First-principles data

An F atom (in F5Mo; bonded to Mo; one of 5 alike) of the adsorbed product of the step MoF6 → MoF5* + F* on bare Pt(111) (coverage 0.94 per nm²) was studied in r2SCAN+rVV10 (remark: the program warned about the relaxation's electronic state; the product may have lower forms), where its bond length F-Mo equals 1.84 Å and its height above the adsorbate-free surface's top heavy atom equals 4.4 Å.

An F atom (bonded to Mo, and to Zn of the surface; one of 2 alike) of intact adsorbed MoF6 on wurtzite ZnO(10-10) fluorinated to 11.9 F/nm² (coverage 0.75 per nm²) was studied in r2SCAN+rVV10 (remark: the surface is metastable, as it has a lower form; partly dissociated, with a bond stretched by over 18%; at best metastable, as a reacted form is lower; a bond of the surface opens), where its bond length F-Mo equals 1.98 Å, its bond length F-Zn (to the surface) equals 2.15 Å and its height above the adsorbate-free surface's top heavy atom equals -0.5 Å.